Simulation summary

SiGe (space group Pnnm, no. 58) by HSE06 → calculated maximum gap around the Fermi energy 1.117 eV, calculated E_LUMO − E_HOMO 1.117 eV [experiment: Si0.5Ge0.5 (alloy, amorphous): optical gap 1.45 eV (film, hydrogenated a-Si,Ge:H, about 50 at.% Ge, glow discharge, Tauc plot)]
AlPt3Ca2Ge4 (space group P-4m2, no. 115), neutral missing Ca atom, 30-atom cell by LDA → density of states N(E) averaged over approximately EF ± 0.4 eV 0.458 states/eV per atom